| Compound | Space group | Functional | Density of states within about 0.2 eV of the Fermi energy [states/eV per atom] |
|---|---|---|---|
| Mo2Si3C5 | P3m1 | DFT-PBE | 0.337 |